compound  case  functional  remark  electron affinity χ [eV]
ordered W$_{0.5}$Mo$_{0.5}$S$_2$  atomically thin sheet  PBEsol  -  4.15
As$_2$O$_3$  atomically thin sheet  HSE06  -  1.29
HfO$_2$  atomically thin sheet, +2.4% biaxial strain in its plane  WC  -  3.29
GeCrTe$_3$  atomically thin sheet, +3.2% biaxial strain in its plane  HSE06  -  4.37
Sc$_2$Se$_2$Te  atomically thin sheet  PBEsol  doubtful  5.04
MoTe4Br  sheet, +2% uniaxial strain in its plane, at right angles to a shortest lattice vector, other dimensions held  PBEsol  -  4.01
Bi$_2$S$_3$  atomically thin sheet  SCAN  -  5.40
BiSbS$_3$  atomically thin sheet  PBEsol  doubtful  5.27
ordered InTe$_{0.5}$Se$_{0.5}$  atomically thin sheet, +1% uniaxial strain in its plane, at right angles to a shortest lattice vector  r2SCAN  doubtful  4.12
BiSbSeTe$_2$  atomically thin sheet  r2SCAN  -  4.32
Bi3GaSe3Te3  sheet, on the lattice of Bi3SbSe3Te3  PBE  -  4.89
ordered W$_{0.5}$Mo$_{0.5}$Se$_{1.5}$Te$_{0.5}$  atomically thin sheet  PBE  doubtful  4.00